We ran ωB97X-D3(BJ) on gaseous SnCl2Br2⁺ (doublet, cation of: dibromodichlorotin) and found that its zero-point energy is 0.114 eV, its lowest normal-mode frequency (harmonic) is 63 cm⁻¹ and its maximum harmonic wavenumber ν̃_max is 469 cm⁻¹. We ran ωB97X-D3(BJ) on gaseous NbFCl2 (name: dichlorofluoroniobium) and found that its zero-point energy is 0.113 eV. We ran ωB97X-D3(BJ) on gaseous GaMe3(NH3)⁻ (doublet, in loosely held pieces, anion of: amminetrimethylgallium) (remark: the ion is at best metastable) and found that its zero-point energy is 3.835 eV. We ran ωB97X-D3(BJ) on gaseous CF2=C=CF2⁺ (doublet, cation of: tetrafluoroallene) and found that its zero-point energy is 0.756 eV, its lowest normal-mode frequency (harmonic) is 74 cm⁻¹ and its maximum harmonic wavenumber ν̃_max is 1696 cm⁻¹. We ran ωB97X-D3(BJ) on gaseous GaCl2(OH) (name: dichloro(hydroxo)gallium) and found that its zero-point energy is 0.448 eV, its lowest normal-mode frequency (harmonic) is 126 cm⁻¹ and its maximum harmonic wavenumber ν̃_max is 3893 cm⁻¹. We ran ωB97X-D3(BJ) on gaseous SeOCl⁻ (triplet, anion of: chlorooxoselenium) (remark: a ground state's spin is unsure) and found that its zero-point energy is 0.074 eV. When gaseous POF (name: fluorooxophosphorus) is calculated with ωB97X-D3(BJ), the zero-point energy is 0.162 eV. When gaseous toluene⁺ (doublet, cation of: toluene) is calculated with ωB97X-D3(BJ), the zero-point energy is 3.461 eV. When gaseous Ir(O2CH)⁻ (doublet, rearranged, anion of: (formato)iridium) is calculated with ωB97X-D3(BJ) (remark: a ground state's spin is unsure), the zero-point energy is 0.618 eV, the lowest normal-mode frequency (harmonic) is 136 cm⁻¹ and the maximum harmonic wavenumber ν̃_max is 2944 cm⁻¹. We ran ωB97X-D3(BJ) on gaseous Pt(CO)2(PF3) (name: dicarbonyl(trifluorophosphine)platinum) and found that its zero-point energy is 0.710 eV. We ran ωB97X-D3(BJ) on gaseous SnH2(tBu) (name: (tert-butyl)dihydridotin) and found that its zero-point energy is 3.643 eV. When gaseous Sr(OH)2⁺ (doublet, cation of: dihydroxostrontium) is calculated with ωB97X-D3(BJ), the zero-point energy is 0.647 eV, the lowest normal-mode frequency (harmonic) is 74 cm⁻¹ and the maximum harmonic wavenumber ν̃_max is 3903 cm⁻¹.